Relaxed structures from a DFT study of interstitial Mg at the perfect basal screw dislocation in AlN (P63mc)

They can include metastable forms and reference structures, such as a clean host or a free molecule. Learned potentials proposed many of the starting structures, and made any amorphous part.

The defect in the perfect supercell (Al288MgN288, charge -1, net moment 1 μB), relaxed in r2SCAN:
577
Lattice="16.144 -14.9349 0 16.144 14.9349 0 0 0 12.4276" pbc="T T T"
Al 14.357 -12.435 0.005
N 14.345 -10.527 0.02
N 19.822 -10.462 0.009
Al 17.924 -10.124 0.038
Al 12.545 -9.959 0.003
N 12.539 -8.059 0.002
N 17.935 -8.105 0.015
N 23.324 -8.062 0.003
Al 8.966 -7.486 0
Al 19.717 -7.51 0.009
N 8.969 -5.587 -0.001
N 19.731 -5.589 0.006
N 25.12 -5.581 -0.001
Al 12.545 -4.98 0.001
Al 17.936 -5.007 0.008
Al 23.327 -4.99 0.001
N 12.548 -3.083 0
N 17.937 -3.098 0.003
N 23.324 -3.091 0.001
Al 14.347 -2.509 0.002
Al 19.731 -2.512 0.002
N 8.968 -0.603 0
N 14.347 -0.607 0
N 19.731 -0.611 0
N 25.114 -0.607 0
Al 7.16 -0.019 0.004
Al 12.553 -0.018 0
Al 17.937 -0.025 0.001
Al 23.321 -0.023 0
N 7.179 1.891 0.004
N 12.556 1.882 -0.001
N 23.319 1.877 0
N 28.706 1.891 0.008
Al 8.967 2.474 0
Al 19.731 2.46 -0.001
Al 25.114 2.466 0.001
Al 3.624 2.565 0.048
N 8.975 4.377 0.001
N 25.113 4.364 0.002
Al 23.321 4.943 -0.001
Al 7.179 4.97 0.003
Al 14.344 7.422 0.001
Al 8.973 7.453 0
N 14.338 9.308 0.005
N 17.855 -12.203 0.2
Al 1.623 0.95 0.547
Al 27.807 -2.503 1.549
N 27.806 -0.603 1.547
Al 4.403 0 1.484
Al 31.387 -0.005 1.54
N 17.041 4.359 1.547
Al 20.628 4.947 1.55
N 20.63 6.846 1.548
Al 17.043 7.44 1.544
N 17.047 9.344 1.532
Al 15.243 9.92 1.542
N 15.24 11.814 1.54
N 15.253 -12.998 1.589
N 11.653 -10.554 1.56
Al 20.655 -9.928 1.574
Al 15.158 -9.847 1.589
N 9.859 -8.073 1.555
N 15.193 -7.979 1.565
N 20.641 -8.033 1.579
Al 11.649 -7.472 1.558
Al 17.039 -7.511 1.56
Al 22.432 -7.47 1.559
N 6.3 -5.626 1.551
N 11.653 -5.573 1.556
N 17.037 -5.586 1.56
N 22.432 -5.571 1.556
Al 9.858 -4.99 1.553
Al 15.245 -4.997 1.559
Al 20.632 -4.995 1.552
Al 26.015 -4.993 1.553
N 4.531 -3.209 1.613
N 9.86 -3.091 1.551
N 15.244 -3.092 1.556
N 20.632 -3.092 1.553
N 26.013 -3.094 1.553
Al 6.275 -2.48 1.556
Al 11.65 -2.497 1.553
Al 17.039 -2.512 1.555
Al 22.425 -2.508 1.554
N 0.858 -0.642 1.6
N 6.282 -0.585 1.574
N 11.656 -0.6 1.553
N 17.039 -0.61 1.553
N 22.423 -0.608 1.553
Al 9.858 -0.013 1.553
Al 15.245 -0.023 1.553
Al 20.629 -0.026 1.553
Al 26.014 -0.018 1.551
N 4.524 1.935 1.583
N 9.866 1.888 1.555
N 15.246 1.878 1.552
N 20.628 1.874 1.552
N 26.009 1.882 1.554
Al 6.302 2.49 1.569
Al 11.658 2.47 1.554
Al 17.04 2.461 1.551
Al 22.422 2.461 1.553
Al 27.801 2.478 1.555
N 6.304 4.397 1.57
N 11.661 4.369 1.554
N 22.421 4.36 1.553
Al 15.248 4.949 1.552
Al 9.868 4.963 1.555
Al 26.004 4.962 1.555
N 15.251 6.847 1.551
N 9.868 6.863 1.555
Al 11.661 7.447 1.552
Al 22.433 7.422 1.55
N 11.661 9.347 1.552
Al 20.651 9.863 1.578
Al 17.026 12.401 1.568
N 16.944 -10.264 1.718
Al 16.897 -12.077 1.795
N 17.903 -12.988 3.121
Al 14.314 -12.442 3.138
N 14.315 -10.536 3.135
N 19.721 -10.517 3.122
Al 12.529 -9.957 3.124
N 12.54 -8.057 3.117
N 23.328 -8.059 3.117
Al 8.964 -7.485 3.108
Al 14.327 -7.438 3.13
Al 19.75 -7.441 3.127
N 8.969 -5.587 3.108
N 19.741 -5.55 3.117
N 25.119 -5.579 3.107
N 14.337 -5.549 3.123
Al 7.175 -4.995 3.101
Al 12.544 -4.978 3.111
Al 17.935 -4.998 3.111
Al 23.325 -4.99 3.11
N 7.182 -3.098 3.104
N 12.548 -3.082 3.107
N 17.936 -3.093 3.11
N 23.323 -3.09 3.109
N 28.705 -3.094 3.102
Al 3.6 -2.519 3.097
Al 8.965 -2.498 3.106
Al 14.346 -2.504 3.107
Al 19.732 -2.513 3.107
Al 25.118 -2.505 3.106
N 3.597 -0.622 3.108
N 8.973 -0.6 3.111
N 14.347 -0.605 3.106
N 19.731 -0.611 3.106
N 25.115 -0.606 3.105
N 30.484 -0.592 3.101
Al 1.818 -0.003 3.09
Al 7.172 -0.005 3.104
Al 12.553 -0.017 3.106
Al 17.938 -0.026 3.106
Al 23.322 -0.022 3.106
Al 28.695 -0.014 3.106
N 7.191 1.897 3.124
N 12.556 1.883 3.107
N 17.938 1.874 3.104
N 23.319 1.877 3.106
N 28.682 1.888 3.115
Al 3.585 2.511 3.107
Al 8.975 2.479 3.113
Al 14.349 2.465 3.105
Al 19.731 2.461 3.104
Al 25.113 2.468 3.107
N 8.98 4.38 3.113
N 14.35 4.364 3.104
N 19.73 4.36 3.103
N 25.111 4.367 3.109
Al 17.935 4.945 3.101
Al 23.318 4.948 3.108
Al 7.188 4.974 3.118
Al 12.557 4.957 3.105
N 17.933 6.842 3.097
N 23.32 6.843 3.109
N 12.559 6.856 3.104
Al 14.352 7.442 3.104
Al 19.73 7.419 3.109
Al 8.976 7.456 3.11
N 14.353 9.34 3.101
N 19.728 9.305 3.115
Al 12.562 9.94 3.102
Al 17.945 9.919 3.098
N 17.949 11.812 3.092
Al 14.354 12.439 3.095
Al 17.952 -9.847 3.201
N 17.956 -7.977 3.158
N 0.907 -0.59 4.639
Al 4.49 -0.013 4.646
N 17.039 9.332 4.644
Al 15.252 9.941 4.65
N 15.253 11.843 4.646
Al 17.051 12.441 4.638
N 15.24 -13.032 4.673
Al 17.033 -12.435 4.712
N 11.644 -10.558 4.673
N 17.034 -10.53 4.702
Al 20.634 -9.955 4.676
Al 15.238 -9.947 4.678
N 9.858 -8.074 4.663
N 20.637 -8.053 4.677
N 15.241 -8.045 4.669
Al 11.647 -7.474 4.669
Al 22.43 -7.474 4.669
Al 17.033 -7.438 4.692
N 6.279 -5.596 4.654
N 11.653 -5.575 4.665
N 22.427 -5.574 4.665
N 17.032 -5.548 4.679
Al 9.86 -4.989 4.66
Al 15.239 -4.973 4.673
Al 20.634 -4.981 4.67
Al 26.015 -4.993 4.66
N 4.49 -3.11 4.656
N 9.865 -3.091 4.659
N 15.243 -3.078 4.665
N 20.632 -3.084 4.666
N 26.014 -3.094 4.659
Al 6.279 -2.505 4.653
Al 11.655 -2.499 4.662
Al 17.041 -2.506 4.662
Al 22.426 -2.505 4.662
Al 27.809 -2.504 4.657
N 6.283 -0.604 4.661
N 11.659 -0.601 4.662
N 17.041 -0.607 4.66
N 22.424 -0.607 4.659
N 27.8 -0.604 4.659
Al 9.864 -0.012 4.66
Al 15.246 -0.022 4.659
Al 20.629 -0.025 4.659
Al 26.009 -0.018 4.661
Al 31.398 -0.007 4.652
N 4.475 1.896 4.664
N 9.87 1.888 4.666
N 15.246 1.876 4.658
N 20.628 1.873 4.657
N 26.003 1.881 4.663
Al 6.274 2.481 4.662
Al 11.66 2.472 4.662
Al 17.04 2.459 4.657
Al 22.422 2.461 4.659
Al 27.792 2.477 4.67
N 6.28 4.384 4.667
N 11.663 4.372 4.66
N 17.039 4.357 4.654
N 22.421 4.358 4.66
Al 20.629 4.943 4.658
Al 9.871 4.965 4.664
Al 15.247 4.951 4.656
Al 25.999 4.962 4.665
N 15.247 6.848 4.655
N 20.631 6.837 4.657
N 9.872 6.865 4.663
Al 17.04 7.436 4.651
Al 22.421 7.44 4.656
Al 11.664 7.451 4.658
N 11.664 9.351 4.655
Al 20.629 9.929 4.655
N 17.941 -13.038 6.234
Al 14.345 -12.453 6.231
N 14.342 -10.549 6.226
N 19.733 -10.548 6.226
Al 12.549 -9.966 6.222
Al 17.938 -9.954 6.246
N 12.55 -8.065 6.218
N 17.937 -8.051 6.232
N 23.325 -8.067 6.22
Al 8.963 -7.485 6.214
Al 14.343 -7.471 6.226
Al 19.733 -7.47 6.226
N 8.967 -5.586 6.212
N 14.343 -5.571 6.222
N 19.732 -5.569 6.221
N 25.117 -5.582 6.212
Al 7.173 -4.997 6.207
Al 12.55 -4.987 6.217
Al 17.938 -4.979 6.227
Al 23.324 -4.991 6.217
N 7.179 -3.1 6.205
N 12.555 -3.088 6.214
N 17.94 -3.082 6.22
N 23.322 -3.092 6.215
N 28.705 -3.095 6.208
Al 3.59 -2.508 6.199
Al 8.967 -2.502 6.21
Al 14.347 -2.498 6.218
Al 19.734 -2.502 6.218
Al 25.116 -2.506 6.212
N 3.597 -0.605 6.204
N 8.97 -0.602 6.212
N 14.35 -0.601 6.215
N 19.732 -0.604 6.215
N 25.11 -0.608 6.212
N 30.494 -0.602 6.203
Al 1.804 -0.006 6.186
Al 7.172 -0.012 6.21
Al 12.557 -0.015 6.213
Al 17.936 -0.024 6.214
Al 23.319 -0.022 6.213
Al 28.703 -0.014 6.213
N 7.17 1.89 6.218
N 12.557 1.882 6.213
N 17.936 1.874 6.212
N 23.316 1.875 6.213
N 28.695 1.889 6.218
Al 3.589 2.481 6.229
Al 8.964 2.476 6.215
Al 14.35 2.463 6.211
Al 19.731 2.455 6.211
Al 25.108 2.469 6.215
N 8.97 4.377 6.215
N 14.35 4.36 6.207
N 19.731 4.35 6.208
N 25.106 4.368 6.216
Al 17.939 4.94 6.205
Al 7.176 4.967 6.22
Al 12.559 4.958 6.212
Al 23.315 4.953 6.212
N 17.941 6.835 6.198
N 12.559 6.857 6.21
N 23.317 6.85 6.209
Al 14.352 7.445 6.205
Al 19.732 7.431 6.205
Al 8.973 7.453 6.215
N 14.352 9.345 6.2
N 19.73 9.328 6.203
Al 12.561 9.941 6.208
Al 17.937 9.93 6.194
N 17.941 11.827 6.181
Al 14.358 12.434 6.206
N 4.496 -3.115 7.739
N 0.903 -0.604 7.692
Al 17.035 7.416 7.745
N 17.03 9.303 7.73
Al 20.633 9.922 7.749
Al 17.051 12.432 7.738
N 15.244 -13.046 7.775
Al 17.04 -12.456 7.796
N 11.649 -10.557 7.77
N 17.037 -10.552 7.778
Al 15.244 -9.964 7.782
Al 20.628 -9.967 7.783
N 9.861 -8.075 7.765
N 15.243 -8.06 7.776
N 20.632 -8.063 7.775
Al 11.652 -7.478 7.77
Al 17.038 -7.466 7.783
Al 22.425 -7.48 7.772
N 6.283 -5.601 7.759
N 11.655 -5.579 7.769
N 17.036 -5.567 7.774
N 22.425 -5.578 7.77
Al 9.862 -4.993 7.765
Al 15.242 -4.985 7.773
Al 20.631 -4.988 7.773
Al 26.014 -4.994 7.765
N 9.868 -3.094 7.761
N 15.244 -3.086 7.77
N 20.632 -3.089 7.77
N 26.01 -3.095 7.763
Al 6.282 -2.509 7.758
Al 11.657 -2.502 7.766
Al 17.04 -2.505 7.774
Al 22.425 -2.506 7.769
Al 27.804 -2.502 7.76
N 6.281 -0.607 7.76
N 11.663 -0.603 7.764
N 17.04 -0.606 7.77
N 22.423 -0.607 7.768
N 27.794 -0.604 7.759
Al 4.479 -0.025 7.773
Al 9.871 -0.013 7.761
Al 15.245 -0.02 7.769
Al 20.629 -0.024 7.769
Al 26.007 -0.017 7.764
Al 31.394 -0.021 7.769
N 4.477 1.882 7.787
N 9.866 1.887 7.766
N 15.246 1.879 7.766
N 20.628 1.874 7.767
N 26.003 1.882 7.766
Al 6.271 2.477 7.774
Al 11.658 2.471 7.765
Al 17.041 2.459 7.765
Al 22.423 2.459 7.767
Al 27.796 2.477 7.77
N 6.279 4.379 7.771
N 11.662 4.369 7.763
N 17.041 4.357 7.761
N 22.423 4.355 7.765
Al 15.245 4.942 7.76
Al 20.63 4.937 7.758
Al 9.869 4.963 7.766
Al 26.003 4.961 7.768
N 15.243 6.834 7.754
N 20.634 6.828 7.75
N 9.87 6.862 7.766
Al 11.662 7.448 7.763
Al 22.422 7.437 7.761
N 11.66 9.346 7.758
Al 15.249 9.929 7.756
N 15.251 11.832 7.762
N 17.978 11.71 9.22
Al 14.34 -12.455 9.326
N 19.73 -10.554 9.334
N 14.329 -10.548 9.323
Al 12.546 -9.966 9.323
Al 17.934 -9.945 9.326
N 12.546 -8.064 9.323
N 23.326 -8.067 9.323
N 17.944 -8.045 9.322
Al 8.965 -7.488 9.318
Al 14.342 -7.47 9.326
Al 19.734 -7.466 9.325
N 8.972 -5.59 9.316
N 14.343 -5.571 9.322
N 19.733 -5.568 9.323
N 25.118 -5.582 9.319
Al 7.179 -5.003 9.313
Al 12.55 -4.988 9.323
Al 17.935 -4.997 9.333
Al 23.324 -4.992 9.322
N 7.189 -3.106 9.305
N 12.552 -3.088 9.322
N 17.937 -3.093 9.326
N 23.323 -3.092 9.321
N 28.69 -3.101 9.309
Al 3.596 -2.555 9.298
Al 8.97 -2.502 9.313
Al 14.347 -2.504 9.324
Al 19.732 -2.512 9.326
Al 25.117 -2.506 9.319
N 3.582 -0.642 9.323
N 8.986 -0.604 9.308
N 14.348 -0.605 9.322
N 19.731 -0.611 9.322
N 25.113 -0.607 9.32
N 30.458 -0.594 9.308
Al 1.766 -0.044 9.288
Al 7.195 -0.008 9.301
Al 12.553 -0.017 9.32
Al 17.937 -0.024 9.323
Al 23.321 -0.023 9.322
Al 28.693 -0.008 9.316
N 7.178 1.893 9.32
N 12.555 1.882 9.319
N 17.937 1.875 9.32
N 23.32 1.876 9.321
N 28.685 1.893 9.32
Al 8.968 2.477 9.32
Al 14.348 2.464 9.32
Al 19.731 2.46 9.32
Al 25.114 2.467 9.323
N 8.976 4.377 9.319
N 14.349 4.363 9.318
N 19.731 4.36 9.317
N 25.112 4.366 9.322
Al 17.935 4.942 9.315
Al 23.319 4.946 9.316
Al 7.182 4.965 9.322
Al 12.553 4.951 9.318
N 12.551 6.847 9.316
N 17.933 6.839 9.309
N 23.321 6.841 9.311
Al 14.345 7.422 9.303
Al 19.738 7.397 9.302
Al 8.973 7.452 9.32
N 14.338 9.309 9.291
N 19.747 9.274 9.287
Al 17.96 9.85 9.265
Al 12.557 9.937 9.31
Al 14.339 12.445 9.31
N 17.923 -13.058 9.355
Al 3.574 2.469 9.352
N 16.871 13.998 10.505
Al 16.935 12.193 10.683
N 16.997 -10.49 10.822
N 4.538 -3.224 10.787
N 6.334 -0.602 10.832
Al 20.655 9.851 10.826
N 15.224 -13.032 10.875
Al 17.017 -12.422 10.914
N 11.654 -10.557 10.88
Al 15.231 -9.939 10.872
Al 20.649 -9.936 10.872
N 9.859 -8.076 10.873
N 15.225 -8.04 10.883
N 20.64 -8.04 10.868
Al 11.649 -7.476 10.874
Al 17.045 -7.508 10.9
Al 22.429 -7.471 10.876
N 6.306 -5.63 10.867
N 11.652 -5.576 10.875
N 17.037 -5.588 10.883
N 22.43 -5.572 10.876
Al 9.859 -4.991 10.872
Al 15.248 -4.992 10.876
Al 20.629 -5.001 10.883
Al 26.015 -4.995 10.872
N 9.86 -3.092 10.872
N 15.246 -3.09 10.875
N 20.631 -3.097 10.878
N 26.012 -3.096 10.872
Al 6.285 -2.501 10.854
Al 11.652 -2.5 10.874
Al 17.04 -2.51 10.879
Al 22.424 -2.51 10.876
Al 27.807 -2.506 10.868
N 11.657 -0.602 10.873
N 17.039 -0.609 10.876
N 22.422 -0.609 10.874
N 27.8 -0.605 10.873
Al 4.519 -0.043 10.88
Al 9.859 -0.016 10.873
Al 15.245 -0.023 10.876
Al 20.628 -0.025 10.875
Al 26.012 -0.018 10.874
Al 31.457 -0.026 10.872
N 4.476 1.883 10.908
N 9.865 1.885 10.873
N 15.246 1.878 10.873
N 20.628 1.875 10.873
N 26.01 1.881 10.877
Al 6.275 2.477 10.881
Al 11.656 2.467 10.873
Al 17.039 2.461 10.873
Al 22.423 2.46 10.873
Al 27.806 2.476 10.879
N 6.294 4.381 10.871
N 11.66 4.366 10.872
N 17.04 4.36 10.871
N 22.423 4.358 10.872
Al 15.246 4.949 10.87
Al 20.63 4.942 10.873
Al 9.867 4.962 10.875
Al 26.006 4.96 10.876
N 15.245 6.849 10.867
N 20.633 6.839 10.87
N 9.868 6.862 10.874
Al 11.661 7.445 10.87
Al 17.041 7.431 10.864
Al 22.436 7.419 10.87
N 11.664 9.344 10.868
N 17.038 9.339 10.852
Al 15.205 9.86 10.861
N 15.155 11.724 10.857
Mg 1.998 -1.01 12.011
Al 14.326 -7.442 12.423
N 14.336 -5.551 12.426
Al 7.172 -5.002 12.424
N 7.165 -3.1 12.423
N 28.694 -3.102 12.426
Al 3.784 -2.734 12.417
Al 8.957 -2.501 12.425
Al 25.118 -2.506 12.426
N 3.959 -0.933 12.375
N 30.499 -0.616 12.418
Al 28.714 -0.015 12.418
N 17.937 1.874 12.426
Al 14.348 2.466 12.426
N 14.35 4.366 12.425
N 19.73 4.359 12.425
Al 17.937 4.947 12.423
Al 12.553 4.951 12.426
N 12.551 6.847 12.425
N 17.939 6.848 12.418
N 23.325 6.835 12.425
Al 19.733 7.431 12.42
N 19.741 9.338 12.416
Al 12.555 9.934 12.424
Al 17.943 9.93 12.405
N 17.959 11.854 12.365
Al 14.349 12.416 12.412
